Calculated properties

compound & space group & functional & heat of formation [eV per atom] & lab value \\
\hline
CuBeGaSe$_{3}$ & Cm & HSE06 & -0.71 & - \\
Li$_{4}$ZnN$_{2}$ & R$\bar{3}$m & r²SCAN & -0.48 & - \\
Cs$_{3}$Li$_{2}$CuTe$_{3}$ & Cmme & r²SCAN+rVV10 & -1.03 & - \\
SrCu$_{2}$Ga & R$\bar{3}$m & r²SCAN & -0.28 & - \\
TlBa$_{2}$Ga$_{3}$Te$_{2}$Se$_{6}$ & P2/m & r²SCAN & -1.10 & - \\
Hf2(CN2)N2 & P-3m1 & r²SCAN & -1.31 & - \\
Ag2CdSnSe4 & Pc & r²SCAN+rVV10 & -0.39 & Ag2CdSnSe4 (orthorhombic, Cmc21): formation enthalpy -300.8 kJ/mol (298 K, EMF) \\
CoMnO$_{2}$ & R$\bar{3}$m & r²SCAN+U & -1.60 & - \\